Simulation summary

* InGaZnO4 in the amorphous state, O atom (bonded to 4 Zn; 3.02 Å from the defect) at an O vacancy (charge 0; the missing O was bonded to 3 In and 1 Zn; nearest metals In at 1.5 Å, In at 2.0 Å, In at 2.4 Å, Zn at 2.5 Å and Zn at 3.1 Å): r2SCAN (remark: such values missed their lab check; a learned potential made the glass) ¹⁷O quadrupolar coupling constant C_Q 3.33 MHz, ηQ 0.13